Computed values

Within PET-OMat-S+D3(BJ) (machine-learned potential), Xe in Fm-3m is found to have a structural energy difference ΔE relative to the hcp phase of -1.34 meV/atom.